| crystal | symmetry | theory | remark | formation energy [eV per atom] |
|---|---|---|---|---|
| Cd4ZnS2Se3 | Imm2 | PET-OMAD-S (machine-learned potential) | - | -0.61 |
| Ge2HfSiN4O2 | P1 | PBEsol | doubtful: it includes the strain energy of another functional's geometry | -1.23 |